First-principles data

We ran r2SCAN+rVV10 on a Ru atom (in O2Ru; bonded to 2 O, and to 2 Si of the surface) of reacted RuO4 (split into O2Ru (on Si) and 2 × O (on Si)) on Si(100)-(2×1), with one F on each dimer atom (coverage 0.85 per nm²) (remark: other products may be lower) and found that its shortest Ru–O bond length is 1.66 Å, its distance from Ru to its farthest bonded O neighbor is 1.79 Å, its shortest adsorbate–surface Ru–Si distance is 2.33 Å, its d$_{max}$(Ru–Si) to the surface is 2.41 Å and its height relative to the topmost heavy atom of the surface before adsorption is -0.7 Å.